Simulation summary

TaNb3C2P2 in P3m1 by GGA-PBEsol => ΔHf -0.89 eV atom⁻¹
Nb2Se in P4/nmm by r2SCAN+rVV10 => ΔHf -0.63 eV atom⁻¹
NbFeAs in #216 by DFT-LDA => ΔHf -0.68 eV atom⁻¹
ordered Sc₀.₅Ga₀.₅N in #25 by r2SCAN meta-GGA => ΔHf -1.14 eV atom⁻¹
RbLiS in #187 by RPA@r2SCAN => ΔHf -1.41 eV atom⁻¹
Ag₂ZnGeTe₄ in #121 by GGA-PBEsol => ΔHf -0.10 eV atom⁻¹
CdMgZnTe₃ in #9 by r2SCAN meta-GGA => ΔHf -0.72 eV atom⁻¹
CaInAl in #189 by PET-OMat-S (machine-learned potential) => ΔHf -0.29 eV atom⁻¹
K₂ThBr₆ in #162 by rVV10 => ΔHf -2.02 eV atom⁻¹
La₃AlS in #221 by HSE06 hybrid DFT => ΔHf -0.92 eV atom⁻¹
Hf₂Nb₂In in #139 by r2SCAN+SOC => ΔHf -0.16 eV atom⁻¹
Li₂La₄Pd₃Pt₃ in #139 by r2SCAN+SOC (remark: doubtful: it includes the strain energy of another functional's geometry) => ΔHf -0.79 eV atom⁻¹
AgAsCO in #11 by rVV10 => ΔHf -0.10 eV atom⁻¹
Mg₂ZnCdTe₄ in #82 by GGA-PBEsol => ΔHf -0.60 eV atom⁻¹
V₂In in #139 by HSE06 hybrid DFT => ΔHf -0.04 eV atom⁻¹
Pb₃HgSe₄ in #123 by MS-B86bl => ΔHf -0.33 eV atom⁻¹
ordered Ti₀.₇₅Zr₀.₂₅C in #187 by PET-MAD-S 1.6 (machine-learned potential) => ΔHf -0.84 eV atom⁻¹
LaYMo2N6 in Amm2 by r2SCAN+rVV10 (remark: doubtful: it includes the strain energy of another functional's geometry) => ΔHf -1.17 eV atom⁻¹
Zr₂Ti₃VC₆ in #123 by r2SCAN meta-GGA => ΔHf -0.87 eV atom⁻¹
B7NP6 in I-4m2 by r2SCAN+rVV10 => ΔHf -0.40 eV atom⁻¹
MoBiAs in #12 by r2SCAN meta-GGA => ΔHf 0.15 eV atom⁻¹
MgGa₂S₂Te₂ in #5 by r2SCAN+rVV10 => ΔHf -0.83 eV atom⁻¹
ZrTi₂Ru in #123 by rev-vdW-DF2 => ΔHf -0.37 eV atom⁻¹
AuCuZn₂ in #59 by HSE06 hybrid DFT => ΔHf -0.20 eV atom⁻¹